First-principles data

Task: estimate the DFT (r2SCAN) result for an In atom (bonded to 6 O; 3.53 Å from the defect) at interstitial H (charge -1; as a hydroxyl; nearest metals Ga at 2.2 Å, Ga at 2.5 Å, Ga at 2.7 Å, Zn at 2.8 Å and In at 3.0 Å) in amorphous form of InGaZnO$_{4}$ (remark: such values missed their lab check, which had only other elements; a learned potential made the glass; metals trap two of the electrons, and in HSE06 such forms are almost never as stable as charge +1; includes a lasting rearrangement of the glass).
Answer: ¹¹⁵In quadrupolar coupling constant C_Q -135 MHz and EFG asymmetry parameter η 0.74